tetragonal In3AlP4 (I-42m) / AFQMC on cohesion (against r2SCAN) / auxiliary-field quantum Monte Carlo correction to the cohesive energy 0.11 eV/atom
cubic Sc4Ir7Si6 (Im-3m) / r2SCAN / formation energy from the elements -1.1 eV/atom
monoclinic Na2CrF4 (P2_1/c) / r2SCAN+U / calculated smallest direct gap 2.58 eV
monoclinic Ni2Ta8O15 (C2/c) / r2SCAN / mass density 10.75 g/cm^3 / energy above the lowest-energy combination of other phases 288 meV/atom / crystal binding energy relative to isolated atoms 6.98 eV/atom
cubic Pd7Ga(100) slab (Fm-3m) / r2SCAN / surface formation energy 1.7 J m-2
tetragonal strontium disulfide (I4/mcm) / diffusion Monte Carlo on cohesion (with LDA's fixed nodes) / atomisation energy per atom calculated with diffusion QMC 4.14 eV/atom
orthorhombic LiCaP(111) slab (Pnma) / r2SCAN / surface formation energy 0.9 J m-2
monoclinic C15H8O2NF3(201) slab (Cc) / r2SCAN+rVV10 / surface formation energy 0.2 J m-2
CaF2-type platinum dialuminide / the relaxation of a second structure type (r2SCAN) / ΔEg^DFT (initial phase → rutile phase) 0.00 eV / ΔV/V_initial (initial phase → rutile phase) 16.7 %
cubic CeNiSb (F-43m) / r2SCAN (remark: the magnetic order is undecided) / magnetic moment per atom 0.3 Bohr magnetons per atom
Ti3GaC2 MAX phase / r2SCAN / calculated E_gap 0.0 eV
β-digallium triselenide / r2SCAN+rVV10 / formation energy from the elements -0.7 eV/atom [experiment: Ga2Se3 (phase not stated): formation enthalpy -406 kJ/mol (298 K, emf cell)]